Computed values

Compound; Case; Theory; Remark; Result
antipolar Pbca ZrO2 (100) slab in vacuum (8 cation layers); indexing cell: 10.1 × 5.3 × 5.1 Å, adsorbates: none; one-shot HSE06 on r2SCAN+rVV10 orbitals and geometries; not checked against measurements; "surface energy per unit area (mean of both faces) 1.8 J m-2; excess energy over the monoclinic bulk crystal (space group P21/c) 420.8 meV per cation; energy of the parent bulk crystal relative to the bulk monoclinic (P21/c) phase 54.5 meV per cation"
a free-standing (111) film of 6 cation layers cut from monoclinic (P21/c) HfO2; bare; PBEsol on r2SCAN+rVV10 geometries; not checked against measurements; "surface energy per unit area (mean of both faces) 1.4 J m-2; excess energy over the monoclinic bulk crystal (space group P21/c) 354.4 meV per cation; size of the vacuum-level shift from one face to the other 0.00 eV"
M-phase (P21/c) Hf0.5Zr0.5O2 (111) film with 5 layers of metal ions and vacuum on both sides; Hf and Zr occupying alternate planes, +1.5% equibiaxial strain, adsorbate-free; PBEsol on r2SCAN+rVV10 geometries; not checked against measurements; "surface energy per unit area (mean of both faces, relative to the equally strained crystal) 1.4 J m-2; energy relative to the unstrained bulk monoclinic (P21/c) phase 453.4 meV per cation; parent-crystal energy at the film's strain, referenced to the bulk monoclinic P21/c phase at zero strain 14.7 meV per cation; size of the vacuum-level shift from one face to the other 0.01 eV"